Simulation summary

Task: estimate the HISS result for Ti9NbZn2 (space group No. 123).
Answer: electronic DOS in a window of about ±0.4 eV centered on the Fermi energy 0.771 states/eV per atom